DFT results

According to ωB97M-V/SMD//B3LYP-D4, the wet-etch step in which H2SO4 in water breaks the Si-O bond of the SiO2 cluster model Si(OSiH3)3-OH (3 additional explicit water molecules, 1 M preassociated etchant, associative pathway) (remark: this method missed its lab check) has a Gibbs energy of the reactant complex relative to the separated reactants (25 °C) of 23.5 kJ/mol, a Gibbs energy of the first transition state relative to the separated reactants (Si-O forms and H transfer, 25 °C) of 73.6 kJ/mol, a Gibbs energy of the intermediate relative to the separated reactants (adduct, 25 °C) of 64.6 kJ/mol, a Gibbs energy of the second transition state relative to the separated reactants (Si-O breaks and H transfer, 25 °C) of 66.3 kJ/mol and a Gibbs energy of the product complex relative to the separated reactants (25 °C) of 19.3 kJ/mol. At the ωB97M-V//ωB97X-D3(BJ) level, the gas-phase dissociation iPrCp⁺ (rearranged) → C8H10 (SMILES CC(C)C1=CC=C[C]1) + H⁺ (parent molecule: isopropylcyclopentadienyl radical) (remark: not checked against measurements) shows a dissociation energy at 0 K of 11.29 eV. At the PBEsol on rescaled r2SCAN geometries (VASP) level, interstitial Cu at the intrinsic stacking fault on (111) in InP [F-43m] (charge +1, relative to its lowest site in the bulk on the polar fault's lower-energy side) (remark: not checked against measurements; uncertain by about 0.005 eV from the potential step across the fault) shows a site energy (0.4 Å from the fault's middle towards the anion face, beside 3 P) of 0.003 eV. According to r2SCAN + T-matrix and Boltzmann transport, lithium at the zinc position (Li(Zn)) in ZnO (zinc oxide) (q = -1, defect density 1×10²⁰ cm⁻³, without phonon-carrier scattering) (remark: this method missed its lab check on dopants that give free carriers; the longest shear waves are probably too slow) has a mean phonon-defect scattering rate from the mass change alone (0.5 THz) of 0.0095 ns⁻¹ and a mean phonon-defect scattering rate from the mass change alone (1 THz) of 0.13 ns⁻¹. According to ωB97M-V without VV10//ωB97X-D3(BJ), gaseous GeH2Cl2 (name: dichlorogermane) (remark: not checked against measurements) has a mean static electronic polarizability of 8.78 Å³. According to RPBE on r2SCAN geometries, vacancy-mediated migration of gold in NiAl (nickel monoaluminide) [#221] (substitutional on the Al site, paired with an Al vacancy, chemical potentials limited by the elemental phases or spontaneous vacancy formation, competing compounds neglected) (remark: the same calculation in r2SCAN missed its lab check; diffusion in real samples may be far faster) has an activation energy of diffusion with equilibrium vacancies (Ni-rich) of 2.73 eV and an activation energy of diffusion with equilibrium vacancies (Al-rich) of 3.77 eV. According to PBEsol ΔSCF on r2SCAN+rVV10 geometries, a C atom (bonded to H and 2 C, and to Co of the surface; one of 2 alike) of intact adsorbed pyrrole on bare Co(0001) (coverage 1.19 per nm²) (remark: its lab check passed, but had no case like this) has a core-level C 1s binding energy (from the Fermi level, calibrated to one measured line) of 284.53 eV. According to DFT-HSE06, NH on Se's site in free-standing monolayer InSe (remark: not checked against measurements) has a formation energy when neutral (from N2 gas, H2 gas and solid Se) of 1.00 eV. According to harmonic transition-state theory on rev-vdW-DF2, loss of one H atom from adsorbed CH3CH2CH2 to the surface, forming CH3CH2CH* and H*, on Si-terminated TaSi2(10-12) (remark: this method missed its lab check on barriers) has a log10 of the forward rate constant in s⁻¹ (200 °C) of 6.0, a log10 of the forward rate constant in s⁻¹ (300 °C) of 7.2, a log10 of the forward rate constant in s⁻¹ (400 °C) of 8.0 and a log10 of the backward rate constant in s⁻¹ (300 °C, per site at unit coverages) of 8.1. According to PBEsol on r2SCAN+rVV10 geometries, the 180° domain boundary on (11-20) in wurtzite Zn0.583Mg0.417O (armchair inversion domain boundary, single random configuration of 240 sites) (remark: not checked against measurements) has a wall energy of 175 mJ/m² and a mean barrier for the wall to move one step, held flat of 123 mJ/m². At the transition-state theory on HSE06//r2SCAN+rVV10 with r2SCAN+rVV10's prefactor level, a single adatom of O on a one-layer-thick WSe2 sheet (remark: the same calculation in r2SCAN+rVV10 missed its lab check on barriers; the saddle lies beneath the surface) shows a rate per path of hopping in the easiest direction (25 °C) of 3.3e-29 s⁻¹, a rate per path of hopping in the easiest direction (100 °C) of 7.8e-21 s⁻¹, a rate per path of hopping in the easiest direction (250 °C) of 2.8e-11 s⁻¹ and a rate per path of hopping in the easiest direction (400 °C) of 5.8e-06 s⁻¹. According to r2SCAN+rVV10, the reaction N-H* + Hf(MeCp)2Me2 → N-Hf(MeCp)2Me* + CH4 (with that N pulled off the surface in the product's settled form, so that the unit has no bond to the surface; Hf(MeCp)2Me2 = dimethylbis(methylcyclopentadienyl)hafnium) on (3 NH2 + 1 NH3) per 4 top Al atoms on AlN(0001) (1.00 nm² supercell) (remark: the polar slab has an unscreened field; the saddle covers only part of the step) has a H-C distance at the transition state (a bond that the reaction forms) of 1.23 Å, a Hf-N distance at the transition state (a bond that the reaction forms) of 4.01 Å, a N-H distance at the transition state (a bond that the reaction breaks) of 1.66 Å, a Hf-C distance at the transition state (a bond that the reaction breaks) of 2.42 Å, a lower bound on the transition state's imaginary frequency of 639 cm-1 and a zero-point correction to the transition-state energy (relative to the separated reactants) of -0.05 eV. At the r2SCAN + Boltzmann transport with a constant mean free path level, NaCl-type lanthanum monosulfide (r2SCAN-optimized geometry) (remark: not checked against measurements; without dispersion, so weakly bound layers or chains may lie too far apart) shows a transverse orbital magnetoresistance Δρ/ρ (averaged over three axes, with field times mean free path at 100 T nm) of 0.14 %, a transverse orbital magnetoresistance Δρ/ρ (averaged over three axes, with field times mean free path at 1000 T nm) of 4.0 %, a longitudinal orbital magnetoresistance Δρ/ρ (averaged over three axes, with field times mean free path at 100 T nm) of 0.11 % and a longitudinal orbital magnetoresistance Δρ/ρ (averaged over three axes, with field times mean free path at 1000 T nm) of 1.7 %. According to DFT-r2SCAN, polar orthorhombic (Pca21) ZrO2 with Tm on 18.8% of the cation sites and compensating vacancies on 4.69% of the O sites (stress-free, one quasi-random Zr26Tm6O61 cell) (remark: not checked against measurements; the polar phase is strongly distorted) has a lattice constant a of 5.252 Å, a lattice constant b of 5.138 Å and a lattice constant c of 5.156 Å. According to rev-vdW-DF2 on r2SCAN+rVV10 geometries, a single Ne atom on pristine freestanding graphene (permeation TS) (remark: bonds of the sheet break open) has a size of the largest atomic moment that opposes the main one (in its PAW sphere) of 0.19 μB and a size of the largest atomic moment (in its PAW sphere) of 0.19 μB. At the DFT-PBEsol level, the open step along [11-2] on the (111) surface of Cu [Fm-3m] (unreconstructed, one layer high, from the vicinal (243) surface with terraces 7.6 Å wide) (remark: such dipoles came out smaller than the few measured ones) shows a step dipole moment per period (positive if it lowers the work function) of 0.295 D. According to PBE0-D3(BJ)//ωB97X-D3(BJ), gaseous MnCp2 (name: bis(cyclopentadienyl)manganese) (remark: not checked against measurements) has an anion vertical detachment energy of 0.52 eV. According to HSE06 on r2SCAN geometries, a Zn atom (bonded to 4 O; 3.61 Å from the defect) at an O vacancy holding one H (charge -1; as H on metal; the missing O was bonded to 1 In and 3 Zn; nearest metals In at 1.6 Å, In at 1.8 Å, Zn at 2.0 Å, Zn at 3.6 Å and In at 3.9 Å) in InGaZnO4 quenched into the amorphous state at 270 K ps⁻¹ (remark: such values missed their lab check; a learned potential made the glass; metals trap two of the electrons, and in HSE06 such forms are almost never as stable as charge +1; includes a lasting rearrangement of the glass) has a quadrupole coupling C_Q of ⁶⁷Zn of 42.5 MHz. According to rev-vdW-DF2, the band of the rock of SiH3 bonded to Si (2 modes per cell) at the reacting site after the step Si2H6(g) → Si2H5* + H* (at two bonded surface atoms (bare Ge and bare Ge)) on otherwise H-saturated Ge(110) surface (cell area 1.4 nm²) (remark: not checked against measurements; the product may have lower forms) has an infrared intensity (per cell, field normal to the surface) of 10 km/mol. At the transition-state theory on RPBE-D3(0) on r2SCAN+rVV10 geometries level, a single H2 molecule on pristine free-standing 2D SiO2 (hexagonal bilayer) (remark: not checked against measurements; rough, by a factor of ten or more; no tunnelling) shows a log10 of the rate of crossing the barrier through the sheet in s⁻¹ (per opening, from the gas at 1 bar, 25 °C) of 4.3 and a log10 of the rate of crossing the barrier through the sheet in s⁻¹ (per opening, from the gas at 1 bar, 400 °C) of 6.7. At the ωB97M-V//ωB97X-D3(BJ) level, the product complex in the MoCl3 + SiH3Cl abstraction channel of the gas-phase MoCl4 + SiH3 reaction (S = 3/2) (remark: not checked against measurements) shows an enthalpy at 298 K relative to the separated reactants of -159.7 kJ/mol. According to RPBE on rescaled r2SCAN geometries, a freestanding (010) thin film (t = 0.73 nm) of TiSi (titanium monosilicide) [#62] (4 monolayers) has a density of states at the Fermi level of 0.535 states/(eV atom). According to ωB97M-V//ωB97X-D3(BJ), gaseous TiF3(SMe2) (name: (dimethyl sulfide)trifluorotitanium) (remark: not checked against measurements) has an adiabatic ionization energy of 7.12 eV. According to PBE0-D3(BJ)//ωB97X-D3(BJ), the gas-phase dissociative electron attachment e⁻ + HfCp(NMe2)3 → HfCp(NMe2)2 + NMe2⁻ (remark: not checked against measurements) has a thermochemical threshold energy at 0 K of 3.33 eV.